Simulation summary

- Al2RhRu (space group #225), constrained to the RuNiAl2 lattice: r2SCAN meta-GGA calculated band gap 0.00 eV
- V3Cr (space group P4/mmm): HISS calculated band gap 0.00 eV
- B4P2AsSb (space group #25), at a pressure of 20 GPa: HSE06 hybrid DFT calculated band gap 1.21 eV
- Al2Ga3As4Sb (space group #160): HSE06 hybrid DFT calculated band gap 0.68 eV
- Ba2Zn2GePb (space group #38): HSE06 hybrid DFT calculated band gap 0.00 eV
- GaIn5N6 (space group #10): HSE12 calculated band gap 1.36 eV
- BF2 (space group #14), at a pressure of 1 GPa: optB86b-vdW calculated band gap 4.92 eV
- Zn4CdSSe4 (space group #119): HSE06 hybrid DFT calculated band gap 2.21 eV